r2SCAN meta-GGA gives a Ga atom (bonded to 5 O at 1.86 to 2.05 Å) in InGaZnO4 (amorphous, quench rate = 270 K/ps) (melt-quench model no. 4, without defects) (remark: such values missed their lab check; a learned potential made the glass) a ⁷¹Ga quadrupole coupling C_Q (eQV_zz/h) of 7.5 MHz and an electric field gradient asymmetry parameter of 0.10.